{"formula": "amorphous SiO₂ with 4.1 OH/nm²", "case": "band of the rock of CH3 bonded to O (mixed with the bend of OH bonded to Si; 7 modes per cell) at the reacting site before the step O-H* + O-Hf(OMe)3* → (O)2Hf(OMe)2* + MeOH (earlier: Hf(OMe)4 monomer binds at O-H and loses OMe as MeOH), 1.5 nm² cell", "xc": "r2SCAN+rVV10", "remark": "such values missed their lab check in r2SCAN+rVV10; one small patch, and a learned potential made the glass", "minimum harmonic wavenumber among the band's modes [cm^-1]": 1173, "upper end of the band's harmonic frequency range [cm^-1]": 1193}
{"formula": "Ru(0001) (clean)", "case": "band of the antisymmetric deformation of CH3 bonded to C (4 modes per cell) at the reacting site before the step ZnEt* → Zn* + Et* (earlier: ZnEt2 dissociates at its bond to Et), 1.0 nm² cell", "xc": "r2SCAN+rVV10", "remark": "such values missed their lab check in r2SCAN+rVV10", "minimum harmonic wavenumber among the band's modes [cm^-1]": 1461, "upper end of the band's harmonic frequency range [cm^-1]": 1483}